Computed values

cubic Sc2O3 (space group Ia-3), F on O's site, net spin 1 μB at charge 0 and 0 μB at charge -1 by DD-r2SCAN (remark: such values missed their lab check) → vertical photoionization energy (electron release from charge -1) 1.71 eV, vertical emission energy if radiative (hole capture at charge -1) 5.01 eV
α-Ga2O3 (space group R-3c), S on O's site, neutral by GGA-PBEsol → on-site force constant of S (softest direction) 10.2 eV/Å², on-site force constant of S (intermediate direction) 20.8 eV/Å², on-site force constant of S (stiffest direction) 27.7 eV/Å²
amorphous In-Ga-O with In:Ga = 1:1, O atom (bonded to 1 In and 2 Ga; 3.46 Å from the defect) at an O vacancy (charge 0; the missing O was bonded to 3 Ga; nearest metals Ga at 1.5 Å, Ga at 1.6 Å, Ga at 2.4 Å, In at 3.4 Å and Ga at 3.4 Å) by HSE06 on r2SCAN geometries (remark: such values missed their lab check; a learned potential made the glass) → quadrupole coupling C_Q of ¹⁷O 5.74 MHz
amorphous In-Ga-O with In:Ga = 1:5, O atom (neighbours Ga at 1.85 Å (which has 4 O), Ga at 1.92 Å (5 O), Ga at 1.94 Å (4 O)), defect-free, quenched sample 2, 1 eV broadening, energy scale calibrated to ZnO's measured peak by r2SCAN with half a core hole (remark: not checked against measurements; a learned potential made the glass) → peak cross-section of the O K-edge absorption (1st of 2 peaks) 1.31 Mb, peak cross-section of the O K-edge absorption (2nd of 2 peaks) 0.65 Mb
gas-phase proton-transfer reaction SiH(CH3)3 + CH3SH → SiH(CH3)2(SCH3) + CH4 by transition-state theory with Eckart tunneling on r2SCAN-D4//ωB97X-D3(BJ) (remark: the same calculation in ωB97M-V missed its lab check on rates) → log10 of the rate constant in cm³ molecule⁻¹ s⁻¹ (100 °C, high-pressure limit) -41.6, log10 of the rate constant in cm³ molecule⁻¹ s⁻¹ (200 °C, high-pressure limit) -35.9, log10 of the rate constant in cm³ molecule⁻¹ s⁻¹ (300 °C, high-pressure limit) -32.1, log10 of the rate constant in cm³ molecule⁻¹ s⁻¹ (400 °C, high-pressure limit) -29.4
zinc blende BeO doped with 33.3% Mg on the cation sites, stress-free, one quasi-random Be32Mg16O48 cell by GGA-PBEsol (remark: the same calculation in HSE06 missed its lab check) → calculated band gap (counting any defect levels) 5.07 eV
a Ge dangling bond (backed by two Ge and one Si) near the interface of SiO2 on relaxed Si0.25Ge0.75(001), 0.5 Å into the Si0.25Ge0.75 from interface 2, total charge 0, reaction: Ge• + HCl → Ge-Cl + H by RPBE (remark: one path at one site in one model; the released atom ends up bonded, not free; more than one step, with one saddle converged; not checked against measurements) → energy of the transition state relative to the neutral dangling bond alone and HCl in the gas 1.55 eV
C1 Hf1 (space group Fm-3m), Pt diffusion by exchange with a vacancy, on C's site, paired with a vacancy of C by r2SCAN meta-GGA (remark: this method missed its lab check) → activation energy of diffusion at a fixed vacancy concentration 3.88 eV
the reaction N2O* → NO* + N* on Ru(0001) precovered with 1.3 hfac per nm², 1.59 nm² cell, hfac: hexafluoroacetylacetonate by RPBE//rev-vdW-DF2 (remark: not checked against measurements) → reaction energy (each species adsorbed separately) -2.37 eV
the aqueous cleavage of the Ge-O bond of Ge(GeH3)(OH)2-OGeH3 (a cluster model of germanium's native oxide) by HF, 3 further explicit waters, etchant at 1 mol/L, associative path by r2SCAN-D4/SMD//B3LYP-D4 (remark: this method missed its lab check) → Gibbs energy barrier at 25 °C (largest rise from the reactants or any minimum reached first) 52.6 kJ/mol, log10 of the Eyring rate per bond in s⁻¹ (25 °C, 1 mol/L of etchant) 3.6
otherwise hydrogen-covered silicon (110) face, band of the bend of SiH bonded to three Si (the higher in wavenumber of 2 such; 2 modes per cell) at the reacting site after the step Ge2H6(g) → GeH3* + GeH3* (at two bonded surface atoms (bare Si and bare Ge)), 1.3 nm² cell by rev-vdW-DF2 (remark: not checked against measurements; the product may have lower forms) → infrared intensity (per cell, field normal to the surface) 0.1 km/mol
bare Cu(111) slab, O atom (bonded to C; O-C 1.14 Å) of intact adsorbed Ni(CO)4, coverage 1.14 per nm² by r2SCAN on r2SCAN+rVV10 geometries → Bader charge of O (ground state) -1.11 e